{"formula": "CdCl2 (cadmium chloride)", "sg": "Pnnm, No. 58", "xc": "the study of doping limits (r2SCAN, against HSE06's band edges)", "p-type doping limit above the valence-band top [eV]": 1.99, "n-type doping limit below the conduction-band bottom [eV]": -0.20}
{"formula": "NaHgF3", "sg": "R3c, No. 161", "xc": "the study of doping limits (r2SCAN, against HSE06's band edges)", "p-type doping limit above the valence-band top [eV]": 0.53, "n-type doping limit below the conduction-band bottom [eV]": 0.52}
{"formula": "La3Lu3Se7S2", "sg": "P21/m, No. 11", "xc": "the study of doping limits (r2SCAN, against HSE06's band edges)", "p-type doping limit above the valence-band top [eV]": -0.29, "n-type doping limit below the conduction-band bottom [eV]": -0.26, "higher doping limit [eV]": -0.26}
{"formula": "KHgSbS3", "sg": "P21/c, No. 14", "xc": "the study of doping limits (r2SCAN+rVV10, against HSE06's band edges)", "p-type doping limit above the valence-band top [eV]": 0.43}
{"formula": "KZnP", "sg": "P63/mmc", "xc": "the study of doping limits (r2SCAN, against HSE06's band edges)", "p-type doping limit above the valence-band top [eV]": -0.90, "n-type doping limit below the conduction-band bottom [eV]": -0.48}
{"formula": "TlI", "sg": "Fm-3m", "xc": "the study of doping limits (r2SCAN+rVV10, against HSE06's band edges)", "p-type doping limit above the valence-band top [eV]": -0.82, "n-type doping limit below the conduction-band bottom [eV]": 0.61}
{"formula": "delafossite copper indium oxide", "sg": "R-3m, No. 166", "xc": "the study of doping limits (r2SCAN, against HSE06's band edges)", "p-type doping limit above the valence-band top [eV]": -0.42}
{"formula": "GaRhCl6", "sg": "C2/c, No. 15", "xc": "the study of doping limits (r2SCAN, against HSE06's band edges)", "p-type doping limit above the valence-band top [eV]": -0.05, "n-type doping limit below the conduction-band bottom [eV]": 0.00, "higher doping limit [eV]": 0.00}